orthorhombic Ag2CoCuSn2 (Immm) | SevenNet-l3i5 (machine-learned potential) (remark: not the ground state; without LO-TO splitting) | highest phonon wavenumber at q = 0 (without LO–TO splitting) 207 cm^-1